DFT (r2SCAN) run on SrCu4Ag (space group F-43m) finished: lightness in the CIE L*a*b* color space = 80, CIELAB red-green coordinate a* = 1, CIELAB b* (+ yellow, − blue) = 0.00, CIE 1976 a,b chroma = 1
DFT (r2SCAN) run on Mg4Sb2O9 (space group P-3c1) finished: electron DOS effective mass = 0.38 m_0, CB effective density of states at room temperature = 5.9e+18 per cm³, energy difference between the first and second conduction bands = 0.77 eV, mh* = 4.0 m_0, valence band DOS mass = 9.6 m_0, 300 K effective density of valence-band states NV = 7.4e+20 per cm³